[r2SCAN on r2SCAN+rVV10 geometries] SiO₂ (amorphous, densified), one He atom (remark: not checked against measurements; the glass is a bond-switching model): median over 5 cells of the minimum solution energy (relative to the free gas, negative if bound) = 0.02 eV
[r2SCAN-D4//ωB97X-D3(BJ)] reactant complex of the gas-phase abstraction Ru(EtCp)2 + H → Ru(cyclo[C(CH2CH2)CHCHCHCH])(EtCp) + H2, doublet (remark: not checked against measurements): ΔH(298 K) relative to separated reactants = -1.0 kJ/mol
[r2SCAN meta-GGA] hcp Ru(0001) / Al-terminated θ-CuAl2(110) junction, listed from the bottom up, matched at 3:1 surface cells, strained by up to 2.3%, close-packed rows parallel (remark: an idealized interface): d_⊥ between lower Ru and upper CuAl₂ = 1.77 Å, closest Ru–Al contact across the lower Ru/upper CuAl₂ interface = 2.46 Å, closest Ru–Cu contact across the lower Ru/upper CuAl₂ interface = 2.67 Å
[r2SCAN-D4//ωB97X-D3(BJ)] Ga(CH₃)₃ + CH₃OH → Ga(CH₃O)(CH₃)₂ + CH₄ (gas-phase protonolysis) (remark: the same calculation in ωB97M-V missed its lab check on activation energies): activation enthalpy at 298 K relative to the separated reactants on the singlet surface = 11.5 kJ/mol